Computed values

compound, symmetry, case, method, remark, result, lab value
BAs, P-6m2, "sheet, 3 layers", DFT (r2SCAN), -, EA 4.24 eV, -
zinc blende indium antimonide, -, "(110)-oriented surface, 9.2 Å thick layer", vdW-DF-C09, -, EA 3.77 eV, "electron affinity = 4.59 eV (single crystal, (110) face, photoelectric threshold minus gap)"
Si2GeSn, P3m1, "neutral Sn-on-Ge antisite, 36-atom cell, from the pure elements", DFT-LDA, doubtful: it includes the strain energy of another functional's geometry, formation enthalpy -0.05 eV, -
potassium bismuth sulfide, P4/mmm, "(110)-oriented surface, 14.8 Å thick layer", DFT (PBEsol), doubtful: the reference from which the result counts may be unsound, surface energy 0.09 J/m2, -
Hg2K, Imma, "(110)-oriented surface, 10.8 Å thick layer", DFT (r2SCAN), doubtful, mean density of states in a window of roughly ±0.2 eV centred on EF 0.476 states/eV per atom, -
LuThAl6, P-6m2, "neutral B interstitial, 24-atom cell, from the pure elements", r2SCAN+SOC, doubtful: it includes the strain energy of another functional's geometry, formation enthalpy 1.18 eV, -
CdPb3Se5Sn2Te, Cmmm, -, PET-OMat-S (machine-learned potential), -, Γ-point frequency of the computational cell's topmost phonon branch 122.1 cm^-1, -
GeSi5C5Sn, Cm, "neutral Si vacancy (site 2 of 5), 36-atom cell", DFT (PBEsol), -, mean outward NN displacement Δr around the defect 0.345 Å; maximum atomic displacement in the host lattice 0.434 Å, -